formula; space group; system; theory; surface energy [J/m2]
TiTeS; P3m1; (0001) surface; r²SCAN+rVV10; 0.18